First-principles data

DFT-r2SCAN gives ScZrAl6 (space group Fm-3m) an E_f of -0.50 eV/atom.